[PBEsol on HSE06 geometries] bixbyite In2O3 (Ia-3), Si-O pair (Si_In–O_i), charge +2, spin 1/2, on the In site with 6 O at a mean 2.19 Å, about C1 symmetry, nucleus: In with 6 O at 2.11 to 2.21 Å, 2.6 Å from the atom with the most spin: indium-115 quadrupole coupling constant eQV_zz/h = -114 MHz, spin density integrated over the atom's Voronoi cell = -0.002 electrons
[r2SCAN on HSE06 geometries] InGaZnO4 (P2/m), Li-vacancy pair (Li_Zn–V_O), Ga and Zn ordered in rows, charge 0, spin 1/2, on the O site with 3 In and 1 Zn at a mean 2.12 Å, about Cs symmetry, nucleus: In with 6 O at 2.14 to 2.21 Å, 5.79 Å from the atom with the most spin (remark: this charge is never the stable one): indium-115 quadrupole coupling constant eQV_zz/h = 144 MHz, spin density integrated over the atom's Voronoi cell = 0.002 electrons